When Ni$_8$GeSi$_7$ (Cm, monoclinic) (under biaxial strain of +1.6% in the (001) plane) is calculated with r2SCAN, the d$_{max}$ from Ge to its first coordination shell is 2.706 angstrom and the ε$_{zz}$ (z normal to the (001) plane) is -1.777 %. When W$_5$Ge$_3$Si$_7$ (Fmm2, orthorhombic) (uniaxial strain ε = +1% along [100]) is calculated with PBE, the d$_{max}$ from Ge to its first coordination shell is 2.714 angstrom and the mean strain normal to the load axis is -0.136 %. We ran PBEsol on Ni$_2$Pt$_2$SiGe$_3$ (Pm, monoclinic) (under biaxial strain of -1.5% in the (001) plane) and found that its d$_{max}$ from Ge to its first coordination shell is 2.735 angstrom and its ε$_{zz}$ (z normal to the (001) plane) is 1.784 %. We ran PBEsol on GeSi$_5$ (C2/m, monoclinic) (uniaxial strain ε = -1% along [001]) and found that its d$_{max}$ from Ge to its first coordination shell is 2.442 angstrom and its mean strain normal to the load axis is 0.161 %.